DFT results

| compound | space group | system | functional | remark | result |
|---|---|---|---|---|---|
| β-Ga2O3 | C2/m | Ni on Ga's site, charge 0, spin 1/2, on the Ga site with 6 O at a mean 2.00 Å, about C1 symmetry, nucleus: O with 2 Ga at 1.81 to 1.90 Å and 1 Ni at 2.03 Å, 2.03 Å from the atom with the most spin | r²SCAN on HSE06 geometries | - | ¹⁷O quadrupolar coupling constant CQ 5.07 MHz; site spin magnetisation (Voronoi-cell integration) 0.103 electrons |
| cubic Y4RuCd | No. 216 | - | r²SCAN | - | cell parameter a 13.621 Å |
| wurtzite gallium(III) nitride | - | substitutional cobalt impurity at the gallium site (Co_Ga), 0 charge state, spin-2, near-Cs symmetry | DD-PBE0 on HSE06 geometries | - | total spin population on the Co atoms 2.97 electrons; total spin population on the Ga atoms 0.10 electrons; total spin population on the N atoms 0.93 electrons |
| CH2CHCCH on Cu(111) | - | - | rev-vdW-DF2 | - | minimum bond length from adsorbed-species carbon to surface copper 2.03 Å; longest C-H bond length in the adsorbate 1.10 Å; maximum C-C bond length within the adsorbate 1.47 Å |
| vacant O site near the boundary between non-crystalline Al2O3 and non-crystalline In3GaZn2O8 | - | 0.6 Å into the amorphous In3GaZn2O8 from interface 2, total charge +2, reaction: H in the O vacancy + H on a nearby anion → the vacancy + H2 | r²SCAN | one path at one site in one model; the end was held apart, and is no minimum; the reactants have a lower arrangement; not checked against measurements | ΔE_rxn 1.03 eV |
| Sc-doped wurtzite GaN with Sc on 33.3% of cation sites, confined to alternate (0001) planes | - | σ = 0, Ga32Sc16N48 cell, uniform +P → layered hexagonal → −P switching | HSE06 on r²SCAN+rVV10 geometries | - | calculated VBM–CBM gap (at the transition state) 2.0 eV |
| reaction Rh(C2H4)2(acac)(g) + 3 H2O(g) → Rh(s) + 2 C2H4(g) + 5 CO(g) + 13/2 H2(g) | - | acac: acetylacetonate | RPBE//rev-vdW-DF2 | this method missed its lab check, putting depositions too far uphill | reaction energy (electronic) 7.17 eV; ΔrG at 200 °C, pi = 1 bar for every gas -0.75 eV; ΔrG at 300 °C, pi = 1 bar for every gas -2.06 eV; ΔrG at 400 °C, pi = 1 bar for every gas -3.37 eV |
| gas-phase reaction AlH2(acac) → AlH(CH3C(O)CHC(CH2)O) + H2 | - | acac: acetylacetonate | PBE0-D3(BJ) | - | imaginary frequency of the transition state (magnitude) 1003 cm^-1; breaking C-H bond distance at the TS 1.559 Å; breaking Al-H bond distance at the TS 1.824 Å; H–H distance of the newly forming bond in the transition structure 0.996 Å |
| InGaZnO4 (amorphous) | - | In atom (neighbours O at 2.11, 2.11, 2.14, 2.17 and 2.20 Å; nearest metal Ga at 3.07 Å; 4.45 Å from the defect) at an O vacancy (charge +1; the missing O was bonded to 1 In, 1 Ga and 1 Zn; nearest metals Zn at 1.9 Å, Ga at 2.0 Å, In at 2.6 Å, Ga at 2.6 Å and In at 2.9 Å) | r²SCAN | a learned potential made the glass; it may ionize in a larger cell; this form is never the stable one in HSE06 | integrated s spin density within the atom's PAW sphere 0.004 electrons; p spin population ρp inside the atom's PAW sphere 0.001 electrons; d-orbital spin population in the atom's PAW sphere 0.001 electrons |
| Si(111) with a full layer of F, one on each top Si atom | - | etch step (*Si)SiF3 → *SiF + SiF2(g) (SiF2 leaving; once the site has reacted with 2 F2), cell area 1.15 nm² | r²SCAN+rVV10 | not checked against measurements; an adsorbed atom starts beneath the surface | surface reaction energy before product desorption 1.61 eV |
| a-InZnO (In:Zn = 1:3) | - | O atom (of those within 4 Å) whose 1s level changes most at an O vacancy (charge 0) | LAK with a full core hole on r²SCAN geometries | such values missed their lab check; a learned potential made the glass; most sites may ionize in a larger cell; some sites aren't minima in HSE06; some sites include a lasting rearrangement of the glass | O K-edge onset shift relative to the same atom without the defect, averaged over the 3 sites bonded to 3 In and 1 Zn -0.48 eV; O K-edge onset shift relative to the same atom without the defect, averaged over the 8 sites bonded to 1 In and 3 Zn -0.32 eV; shift of the onset of the O K-edge absorption (relative to the same atom without the defect, mean over the 3 sites where it's bonded to 4 Zn) -0.11 eV; average shift in the center of gravity of the O K-edge absorption spectrum relative to the same atom without the defect (16 sites) -0.02 eV; O K-edge absorption centroid shift relative to the same atom without the defect, minimum over 16 sites -0.34 eV; ΔE_centroid (O K-edge XAS, same atom with defect minus without, max over 16 sites) 0.15 eV |
| the reaction Ir(CH2CHCH2)3(g) + 3/2 H2(g) → Ir(s) + 3 CH3CHCH2(g) | - | - | optB88-vdW//rev-vdW-DF2 | this method missed its lab check, putting depositions too far uphill | reaction energy (electronic) -2.28 eV; ΔrG at 200 °C, pi = 1 bar for every gas -2.97 eV; ΔrG at 300 °C, pi = 1 bar for every gas -3.16 eV; ΔrG at 400 °C, pi = 1 bar for every gas -3.34 eV |